Calculated properties

[r2SCAN] elemental ruthenium (Ru) [P6_3/mmc], F at a vacancy trap site (remark: not checked against measurements): log₁₀(N_vac/N_host) for a trapped F fraction of 0.5 at T = 100 °C = -58.4, log₁₀(N_vac/N_host) for a trapped F fraction of 0.5 at T = 400 °C = -32.8, log₁₀(N_vac/N_host) for a trapped F fraction of 0.5 at T = 800 °C = -20.9
[HSE06] missing oxygen atom in amorphous In-Ga-Zn oxide with In, Ga and Zn in the atomic ratio 2:1:3, 162-atom supercell, sample 2, E_F at the CBM, referenced to ½O2 (remark: a learned potential made the glass; not checked against measurements; corrected for the glass's own relaxation): E_form,min + E_mig (long-range), charge +2 = 2.70 eV
[LDA on r2SCAN+rVV10 geometries] free-standing (111) slab of polar orthorhombic (Pca21) Hf0.5Zr0.5O2 with 5 cation layers, polar axis c, Hf and Zr in alternate planes, with 1 × (O²⁻ added on the positive face and O²⁻ taken off on the negative face) per 45 Å² cell (remark: not checked against measurements): energy of the uncleaved crystal above the bulk monoclinic phase (space group P21/c) = 43.3 meV per cation
[r2SCAN] a-GaZnO (Ga:Zn = 5:1), Ga atom (bonded to 5 O; 3.90 Å from the defect) at an O vacancy holding one H (charge +1; as H on metal; the missing O was bonded to 2 Ga and 2 Zn; nearest metals Ga at 1.9 Å, Zn at 2.0 Å, Zn at 2.3 Å, Ga at 2.4 Å and Ga at 3.2 Å) (remark: not checked against measurements; a learned potential made the glass; without the cell's charged background, about 0.2 eV higher per unit of positive charge; with the core hole its sign may differ): initial-state Ga 1s core-level binding energy shift relative to the Ga average in the defect-free film = -0.30 eV, initial-state Ga 1s core-level binding energy shift relative to the same atom in the defect-free structure = 0.10 eV
[r2SCAN-D4//ωB97X-D3(BJ)] gas-phase dissociative ionization e⁻ + ZnCl(OPh) → Zn(OPh) + Cl⁺ + 2 e⁻ (remark: not checked against measurements): thermochemical reaction threshold ΔE(0 K) = 17.42 eV
[r2SCAN with half a core hole] InGaZnO4 (amorphous, low density, 5.24 g/cm³), O atom (neighbours Zn at 1.85 Å (which has 3 O), Ga at 1.90 Å (5 O), Ga at 1.95 Å (4 O); 3.53 Å from the defect) at an O vacancy (charge 0; the missing O was bonded to 1 In, 1 Ga and 1 Zn; nearest metals Ga at 1.5 Å, In at 1.9 Å, Zn at 3.0 Å, Zn at 3.4 Å and Zn at 3.7 Å) (remark: such values missed their lab check; a learned potential made the glass): O K-edge XAS onset shift vs. the same atom in the defect-free structure = -0.22 eV, O K-edge XAS centroid shift vs. the same atom in the defect-free structure = 0.15 eV
[r2SCAN] F interstitial at the coincidence-site interface between Si-terminated CoSi2(111) and N-terminated WC-type TaN(0001), 1 solute per 0.86 nm², 7:12 surface unit cell match, twist angle 10.9°, TaN strain -2.2% and -2.2% (remark: this method missed its lab check; an idealized interface, with no sites tried inside the TaN; a lower structure may exist; the clean interface may be only metastable; the fracture surfaces are metastable; the conductor would break within itself first): ΔW_sep per solute atom (Rice-Wang), solute on the CoSi2 fracture surface, negative for embrittlement = -1.38 eV, ΔW_sep (solute on the CoSi2 fracture surface) = -0.26 J/m2
[PBEsol ΔSCF on r2SCAN+rVV10 geometries] clean Rh(111), surface Rh atom (bonded to 9 Rh, and to Cl of the adsorbate; level with the adsorbate-free surface's top heavy atom; one of 10 alike) beside reacted GeCl4 (split into Ge (on Rh) and 4 × Cl (on Rh)), adsorbed at a surface density of 1.01 × 10¹⁴ per cm² (remark: its lab check passed, but had no case like this; other products may be lower): binding energy of the Rh 3d5/2 photoemission line (zero at the Fermi level, calibrated using one measured line) = 306.98 eV, ΔBE(Rh 3d5/2) vs. the substrate peak = -0.24 eV
[ωB97M-V//ωB97X-D3(BJ)] gas-phase release of a singly charged chlorine cation from CFCl2⁺ to form CFCl (remark: not checked against measurements): 0 K dissociation energy = 7.37 eV
[transition-state theory on r2SCAN+rVV10] a-SiO2 with an OH site density of 4.1 sites/nm², reaction O-H* + MoOF4 → O-MoOF3* + HF at a full inhibitor layer of (dimethylamino)trimethylsilane (bound by SiMe3(NMe2) + H* → SiC3H9* + C2H7N; 2.8 per nm²), 1.45 nm² slab cell, gas phase at 10 Pa (remark: not checked against measurements; an unconfirmed saddle; one patch of a glass that a learned potential made; the slab has a lower form; with estimated vibrations): log10(ν / s⁻¹) of the reaction out of the adsorbed state at 400 °C = 10.8, base-10 logarithm of the unimolecular rate constant from the adsorbed state in s⁻¹ at 400 °C = 1.2
[transition-state theory on optB88-vdW//r2SCAN+rVV10] a-HfO2 with an OH site density of 6.7 sites/nm², reaction O-H* + Hf(MeCp)2Me2 → O-Hf(MeCp)2Me* + CH4 (Hf(MeCp)2Me2 = dimethylbis(methylcyclopentadienyl)hafnium) at a full inhibitor layer of bis(dimethylamino)dimethylsilane (bound by SiMe2(NMe2)2 + H* → SiC4H12N* + C2H7N; 1.7 per nm²), 1.19 nm² slab cell, gas phase at 10 Pa (remark: not checked against measurements; one patch of a glass that a learned potential made; with estimated vibrations): log10 k_r (reverse reaction, k_r in s⁻¹) at 250 °C = -15.4, k_B T² d ln k_des/dT for the gaseous product at 250 °C = 0.23 eV, log10[k_des(product) (s⁻¹)] at 250 °C = 10.7, log10 of the reactive uptake coefficient at 250 °C = -15.8
[r2SCAN+rVV10] initially bare Cu(111), after adsorbing 18.2 Cl per nm², reaction 1/2 Cl2(g) → Cl(surface), 0.66 nm² cell (remark: this method missed its lab check; a rebuilt layer, which a real surface needn't reach; r2SCAN+rVV10's magnetism here may be an artefact): coverage-averaged reaction energy, 0 → this coverage = -1.53 eV, average reaction energy from 13.7 per nm² to this coverage = -1.22 eV
[PBE0-D3(BJ)//ωB97X-D3(BJ)] electron-impact ion-pair formation from gas-phase InOI giving InI⁺ and O⁻ (remark: not checked against measurements): thermochemical reaction threshold ΔE(0 K) = 9.55 eV
[HSE06] α-aluminum(III) oxide, Mg_{Al} (remark: a lower state may be missing; the carriers may be the host's own; a charge may not be stable; the host's gap may be too narrow; not checked against measurements): (+/0) defect level above the top of the valence band = 0.43 eV, (+/0) defect level below the bottom of the conduction band = 7.68 eV
[RPBE//rev-vdW-DF2] SiH3SiH2SiH2* → SiH2SiH2* + SiH3* on Co/Si-terminated CoSi(100) (remark: not checked against measurements; an adsorbate has partly split): reaction energy E_rxn, non-interacting separate adsorbates = 0.11 eV
[PBEsol] sphalerite-type ZnS(110) with a 2:1 mix of molecular and dissociated (SH + H) H2S, totaling one molecule per surface Zn, band of the S-H stretch of SH bonded to Zn (mixed with the S-H stretch of SH2 bonded to Zn; the higher in wavenumber of 2 such; one mode per cell), 1.2 nm² supercell: harmonic vibrational wavenumber ν̃ = 2580 cm⁻¹